DFT results

anti-Ruddlesden-Popper Ca4Sb2O, small hole polaron by r2SCAN+rVV10 (remark: no self-trapped carrier was found) => self-trapping energy 0.00 eV
scheelite-type SrMoO4 (space group I41/a), self-trapped hole by r²SCAN => self-trapping energy 0.53 eV, level position above the VBM 1.79 eV, lattice deformation energy 1.26 eV
tetragonal Be2GeSiP4 (space group #82), electron self-trapping by r²SCAN (remark: no self-trapped carrier was found) => self-trapping energy 0.00 eV
orthorhombic K2TiO3 (potassium titanium oxide) (space group #63), small hole polaron by r²SCAN => self-trapping energy 0.72 eV, level position above the VBM 2.30 eV, lattice deformation energy 1.58 eV
orthorhombic Sr2SnO4 (strontium tin oxide) (space group #64), small hole polaron by r²SCAN => self-trapping energy 0.72 eV, level position above the VBM 2.08 eV, lattice deformation energy 1.36 eV, hopping activation energy E_a 0.19 eV
Pb2O3 (space group R-3), self-trapped electron by r2SCAN+rVV10 => self-trapping energy 0.10 eV, energy level below the conduction band minimum 0.95 eV, lattice deformation energy 0.85 eV, hopping activation energy E_a 0.10 eV
tetragonal BeCN2 (space group #122), electron self-trapping by r²SCAN => self-trapping energy 1.07 eV, energy level below the conduction band minimum 3.08 eV, lattice deformation energy 2.01 eV, hopping activation energy E_a 0.64 eV
2H-MoSe2 (space group #194), small hole polaron by r2SCAN+rVV10 (remark: The perfect crystal gains by a distortion that a defect or a carrier set off in another calculation, so it is probably unstable at 0 K, and these numbers are for the undistorted form; no self-trapped carrier was found) => self-trapping energy 0.00 eV